diffusion of the pair of substitutional Si and a vacancy on Al sites along the (112)[1-10] symmetric tilt grain boundary in θ-CuAl2
functional: DFT-PBEsol
remark: not checked against measurements; the defect's lowest form includes an antisite, and might come apart
defect segregation energy, E_seg, from the CuAl₂ bulk to the boundary (negative for attraction): -1.28 eV